Calculated properties

ZnPd3Mg4 (R-3m)
functional: PBEsol
formation energy from the elements: -0.55 eV atom⁻¹

InIrZrMg (F-43m)
functional: optB86b-vdW
formation energy from the elements: -0.50 eV atom⁻¹

CdB2GeO6 (R-3)
functional: PBEsol
formation energy from the elements: -2.02 eV atom⁻¹

Ag3AsSe4 (P-43m)
functional: PET-MAD-S 1.6 (machine-learned potential)
formation energy from the elements: -0.07 eV atom⁻¹

Pb4SnS3Se2 (I4/mmm)
functional: HSE06
formation energy from the elements: -0.53 eV atom⁻¹

Sb3S4 (R-3m)
functional: PET-OMAD-S (machine-learned potential)
remark: doubtful: it includes the strain energy of another functional's geometry
formation energy from the elements: -0.16 eV atom⁻¹

Ga6InN4As3 (R3m)
functional: HSE06
remark: doubtful: it includes the strain energy of another functional's geometry
formation energy from the elements: -0.10 eV atom⁻¹

Cd2Zn8Se3STe6 (Pm)
functional: PBEsol
formation energy from the elements: -0.46 eV atom⁻¹

TcBa2S4 (I4/mmm)
functional: HSE06
remark: doubtful: it includes the strain energy of another functional's geometry
formation energy from the elements: -1.39 eV atom⁻¹

Cu8NbTi (P4/m)
functional: HSE06
remark: doubtful: it includes the strain energy of another functional's geometry
formation energy from the elements: 0.09 eV atom⁻¹

Bi2In2Se3Te3 (R3m)
functional: r2SCAN+rVV10
formation energy from the elements: -0.41 eV atom⁻¹

H8As2ClF (F-43m)
functional: PET-MAD-S 1.6+D3(BJ) (machine-learned potential)
formation energy from the elements: -0.19 eV atom⁻¹

Al8NbTi3 (Cm)
functional: rMS-RPBEl
remark: doubtful: it includes the strain energy of another functional's geometry
formation energy from the elements: -0.41 eV atom⁻¹

PoCl2 (P4/mmm), started as P4/mmm
functional: PBEsol+SOC
formation energy from the elements: -0.47 eV atom⁻¹

Al3Ti2In2Sb7 (R3m)
functional: PBEsol
formation energy from the elements: -0.03 eV atom⁻¹

Bi3Mg4K (P4/mmm)
functional: LDA
remark: doubtful: it includes the strain energy of another functional's geometry
formation energy from the elements: -0.37 eV atom⁻¹

Al3As2Sb (P-3m1)
functional: r2SCAN
formation energy from the elements: -0.17 eV atom⁻¹

CuV3O8 (C2/m)
functional: PBEsol
formation energy from the elements: -2.05 eV atom⁻¹

Re2SSeTe2 (R3m)
functional: r2SCAN
remark: doubtful: it includes the strain energy of another functional's geometry
formation energy from the elements: -0.01 eV atom⁻¹

IrAsF6 (R-3)
functional: HSE06
formation energy from the elements: -1.71 eV atom⁻¹

Sc2CdO4 (P-42m)
functional: PBEsol
formation energy from the elements: -2.61 eV atom⁻¹

Pb3Hg3S2Te4 (P4mm)
functional: vdW-DF2
remark: doubtful: it includes the strain energy of another functional's geometry
formation energy from the elements: -0.11 eV atom⁻¹

hafnium germanate (I-4m2)
functional: SevenNet-l3i5+D3(BJ) (machine-learned potential)
formation energy from the elements: -2.53 eV atom⁻¹

Sn4HfSe10 (P-3m1)
functional: PET-MAD-S 1.6 (machine-learned potential)
remark: doubtful: it includes the strain energy of another functional's geometry
formation energy from the elements: -0.63 eV atom⁻¹